Computed values

| Formula | Space group | System | Theory | N(E) within ~0.2 eV of E_F [states/eV per atom] |
|---|---|---|---|---|
| PbSnSi | Cm | - | r2SCAN | 0.090 |
| WNbGe2Si2 | Cm | -1% biaxial strain parallel to (001) | revPBE | 0.275 |